First-principles data

* NbWMo2 (Fm-3m), neutral Mo-on-W antisite, 32-atom cell: rev-vdW-DF2 average DOS within approximately ±0.4 eV of the Fermi level 0.513 states/eV per atom
* tetragonal V4Ru3Co (P4/mmm): r2SCAN+rVV10 average DOS within approximately ±0.4 eV of the Fermi level 0.950 states/eV per atom, spin polarization near the Fermi level 58.90 %, maximum local spin moment 1.502 Bohr magnetons
* Ti4GeN2 (Cmcm), Pb substituting for Ti (14-fold site), 1 in 24: r²SCAN length of lattice vector a 3.139 Å, lattice parameter b 10.30 Å, c 10.92 Å, average of the 2 shortest interatomic distances from the doping site 2.420 Å, volumetric strain based on volume per atom 2.487 %
* Cs2MgZnTl2F8 (Amm2): SevenNet-l3i5+D3(BJ) (machine-learned potential) bulk modulus 33 GPa
* monoclinic VSn4Se10 (C2/m), 2D slab, 1 layer: rVV10 enthalpy of formation -0.2 eV per atom
* triclinic CuInSnTe2Se2 (P1): HSE06 V/N 30 Å^3/atom
* orthorhombic Ge2SeTe (Pmc21), 2D slab, 3 layers: HSE06 (remark: doubtful: the cells may differ in a second way, such as a distortion that only some of them made, so their differences needn't come from the stated change) ionization energy 4.1 eV
* Li2MgIn (Fm-3m), (110) surface, 7.0 Å film: PBEsol surface energy γ 0.8 J/m²
* TiSi2 (P3212), Ga substituting for Ti, 1 in 9: PET-OMAD-S (machine-learned potential) substitutional energy 3.3 eV
* hexagonal Ta2BP (P63/mmc), neutral v_Ta defect, 32-atom cell: r²SCAN mean outward relaxation of the nearest neighbours around the defect -0.017 Å, largest atomic shift in the host crystal 0.044 Å
* hexagonal Y2SnC (11-20) (P63/mmc), 3.6 Å film: HSE06 ionization energy 2.8 eV
* monoclinic KAuCdS2 (010) (P2/c), 5.3 Å film: SCAN+rVV10 conduction band minimum below the vacuum level 2.6 eV
* monoclinic FeCu4SeS3 (Cm): PBEsol net magnetization 0.4 μ_B/atom
* tetragonal SnS (001) (P4/nmm), 11.8 Å film: HSE06 (remark: doubtful: it includes the strain energy of another functional's geometry) surface energy γ -0.1 J/m²
* cubic TaW (110) (Fd-3m), 6.8 Å film: PET-OMat-S (machine-learned potential) surface energy γ 2.8 J/m²
* triclinic Ti5Mo (P-1): r²SCAN enthalpy of formation 0.0 eV per atom